Calculated properties

Au on Si's site next to interstitial H in diamond cubic Si (Fd-3m) (charge -1, spin 1/2, about C1 symmetry, nucleus: Si with 4 Si at 2.36 to 2.37 Å, 5.95 Å from the atom with the most spin) was studied in HSE06, where its Voronoi spin population of the atom equals 0.040 electrons, its Ns↑ − Ns↓ in the atom's PAW sphere equals 0.002 electrons, its PAW-sphere p spin population of the atom equals 0.010 electrons and its d-orbital spin population in the atom's PAW sphere equals 0.003 electrons.

C on Si's site next to a vacancy of Si in beta-Si3N4 (P63/m) (charge 0, spin 1, about C1 symmetry, nucleus: Si with 4 N at 1.72 to 1.74 Å, 1.72 Å from the atom with the most spin) was studied in PBEsol on HSE06 geometries (remark: the ground state is unsure), where its Voronoi spin population of the atom equals 0.005 electrons.

Co at an interstitial site in baddeleyite-type HfO2 (charge +3, spin 1, about Ci symmetry, nucleus: Hf with 7 O at 2.03 to 2.24 Å, 3.0 Å from the atom with the most spin, mean of 2 alike) was studied in PBEsol on HSE06 geometries (remark: another electronic state than HSE06's), where its Voronoi spin population of the atom equals 0.003 electrons.

A defect pair of a vacant Si site and F at an interstitial site in 4H-SiC (4H polytype, charge 0, spin 3/2, on the hexagonal site of Si, about Cs symmetry, nucleus: Si with 4 C at 1.83 to 1.90 Å, 1.83 Å from the atom with the most spin, mean of 4 alike) was studied in HSE06 (remark: a state with opposed spins is lower; not HSE06's ground state), where its Voronoi spin population of the atom equals 0.013 electrons, its Ns↑ − Ns↓ in the atom's PAW sphere equals -0.004 electrons, its PAW-sphere p spin population of the atom equals -0.009 electrons and its d-orbital spin population in the atom's PAW sphere equals 0.013 electrons.

N at an interstitial site in α-quartz SiO2 (No. 154) (charge 0, spin 1/2, about C1 symmetry, nucleus: Si with 4 O at 1.61 to 1.62 Å, 2.74 Å from the atom with the most spin) was studied in PBEsol on HSE06 geometries, where its Voronoi spin population of the atom equals 0.002 electrons.